Q: What does DFT-HSE06 give for interstitial B in zinc-blende AlP (space group F-43m) (with the pure elements as reservoirs) (remark: a lower state may be missing; not checked against measurements)?
A: The energy of formation for net charge -1 with the electron chemical potential at the VBM is 6.77 eV.